First-principles data

* one H sitting in an O vacancy of amorphous In-Si oxide having In:Si = 5:1, charge -1, with H bonded to Si at 1.49 Å, and 2.47 Å from the nearest O: DFT (r2SCAN) (remark: a learned potential made the glass; this method's wavenumbers just missed their lab check) highest-frequency H vibrational mode (harmonic) 2110 cm⁻¹, net charge on H by Bader partitioning -0.76 e
* hydrogen interstitial defect in a-In-La-O, In/La = 5/1, charge -1, with H bonded to In at 1.86 Å, In at 2.24 Å, La at 2.54 Å, and 2.62 Å from the nearest O: DFT (r2SCAN) (remark: a learned potential made the glass; this method's wavenumbers just missed their lab check) highest-frequency H vibrational mode (harmonic) 1398 cm⁻¹, net charge on H by Bader partitioning -0.50 e
* interstitial H in amorphous SnO2, charge -1, with H bonded to Sn at 1.71 Å, and 2.68 Å from the nearest O: DFT (r2SCAN) (remark: a learned potential made the glass; this method's wavenumbers just missed their lab check) highest-frequency H vibrational mode (harmonic) 1916 cm⁻¹, net charge on H by Bader partitioning -0.29 e
* H_O (one H on an O site) in amorphous In-Hf-Zn oxide with In:Hf:Zn = 3:1:2, charge +1, with H bonded to In at 1.83 Å, In at 2.14 Å, and 2.72 Å from the nearest O: DFT (r2SCAN) (remark: a learned potential made the glass; this method's wavenumbers just missed their lab check) highest-frequency H vibrational mode (harmonic) 1485 cm⁻¹, net charge on H by Bader partitioning -0.48 e
* H_O (one H on an O site) in amorphous In-W-Zn oxide with In:W:Zn = 3:1:2, charge +1, with H bonded to Zn at 1.64 Å, In at 2.06 Å, and 2.80 Å from the nearest O: DFT (r2SCAN) (remark: a learned potential made the glass; this method's wavenumbers just missed their lab check) highest-frequency H vibrational mode (harmonic) 1502 cm⁻¹, net charge on H by Bader partitioning -0.44 e
* hydrogen interstitial defect in a-In-W-O, In/W = 5/1, charge -1, with H bonded to In at 1.86 Å, In at 1.91 Å, In at 2.40 Å, and 2.35 Å from the nearest O: DFT (r2SCAN) (remark: a learned potential made the glass; this method's wavenumbers just missed their lab check) highest-frequency H vibrational mode (harmonic) 1621 cm⁻¹, net charge on H by Bader partitioning -0.46 e
* an O vacancy holding one H in amorphous In-Ga-Sn-Zn oxide (In:Ga:Sn:Zn = 2:1:1:2), charge +1, with H bonded to Ga at 1.59 Å, and 2.74 Å from the nearest O: DFT (r2SCAN) (remark: a learned potential made the glass; this method's wavenumbers just missed their lab check) highest-frequency H vibrational mode (harmonic) 1735 cm⁻¹, net charge on H by Bader partitioning -0.44 e
* one H sitting in an O vacancy of amorphous In-Sn oxide having In:Sn = 5:1, charge +1, with H bonded to In at 1.82 Å, Sn at 2.06 Å, In at 2.24 Å, and 2.49 Å from the nearest O: DFT (r2SCAN) (remark: a learned potential made the glass; this method's wavenumbers just missed their lab check) highest-frequency H vibrational mode (harmonic) 1571 cm⁻¹, net charge on H by Bader partitioning -0.46 e